Calculated properties

The (110) face of tetragonal TaW2Mo intermetallic (space group P4mm) (9.0 Å thick film) was studied in EAM (force field), where its surface energy equals 2.31 J/m2. Within DFT (LDA), the (010) surface of CdAs2 (space group P21/c) (8.0 Å film) (remark: doubtful: it includes the strain energy of another functional's geometry) is found to have a surface energy of 0.52 J/m2. The (10-10) surface of Sc6RhAs2 (space group P-62m) (19.0 Å film) was studied in rev-vdW-DF2 (remark: doubtful: it includes the strain energy of another functional's geometry), where its surface energy equals 1.11 J/m2. Within DFT-r2SCAN, the (111) face of cubic thallium rhenium chloride (Tl2ReCl6) (space group Fm-3m) (22.5 Å thick film) (remark: not the ground state) is found to have a surface energy of 0.08 J/m2.